First-principles data

Within PBEsol, monoclinic Ba₂LaAg₅Se₆ (C2/m) is found to have a hole mass (harmonic mean over directions) of 0.464 m_e.